Computed values

With HISS, we obtain for the (100) facet of intermetallic Fe4ZnGa (C2/m) (3.5 Å thick) a magnetic moment per atom of 2.13 μB/atom.
Calculations on the (100) facet of beryllium silver tin sulfide (BeAg2SnS4) (I-42m) (5.2 Å thick) with HISS yield a calculated lowest direct band-gap energy E_dir of 1.877 eV.
Calculations on neutral Al on the Ti site (next to 6 Al, 1 Pt and 7 Ru) in intermetallic Ti2Ru4PtAl3 (R3m) (30-atom simulation cell, with respect to the elemental phases) with r2SCAN+SOC (remark: doubtful: it includes the strain energy of another functional's geometry) yield a formation energy E_f of 0.44 eV.
Calculations on the (010) facet of calcium copper oxide (Ca3Cu2O5) (Immm) (5.7 Å thick) with r2SCAN+D4 yield an ionisation energy of 3.87 eV.
Calculations on intermetallic RuCo2Ni3Al6 (Pmm2) with BLYP yield an electronic DOS in a window of about ±0.4 eV centered on the Fermi energy of 0.445 states/eV per atom, an electron spin polarization in an energy window around E_F of 2.16 % and a largest atomic spin magnetic moment of 0.336 μB.
Calculations on a neutral Pt vacancy in PtSSe (P-3m1) (24-atom cell, from the pure elements) with r2SCAN+D3(BJ) yield a formation energy E_f of 3.77 eV.
With r2SCAN meta-GGA, we obtain for magnesium zirconium nitride (MgZr2N3) (Pnma) a V/N of 11.6 Å³/atom.
Calculations on Re at the Al position in tungsten aluminum oxide (WAlO4) (C2/m) (substituted fraction x = 1/8) with HSE06 hybrid DFT (remark: doubtful: the cells may differ in a second way, such as a distortion that only some of them made, so their differences needn't come from the stated change) yield a calculated largest E_g near the Fermi energy of 1.399 eV and a calculated HOMO-LUMO gap of 0.000 eV.
Calculations on the (010) facet of LaInPo2 (Amm2) (8.9 Å thick) with DFT (PBEsol) yield a specific surface energy of 0.61 J/m².
Calculations on P at the Ge position (next to 4 Pt) in titanium platinum nickel germanide (Ti4Pt3NiGe4) (Amm2) (substituted fraction x = 1/8) with r2SCAN+SOC yield a calculated largest E_g near the Fermi energy of 0.755 eV and a calculated HOMO-LUMO gap of 0.000 eV.
Calculations on the (11-20) surface of MgSc4PdCu2 (R-3m) (4.7 Å film) with r2SCAN+D3(BJ) yield a vacuum work function of 3.56 eV.
With HISS, we obtain for a (010)-oriented film of zirconium oxide (Zr2O) (around 8 angstroms thick, outermost zirconium swapped out for hafnium) a calculated electronic band gap of 0.00 eV.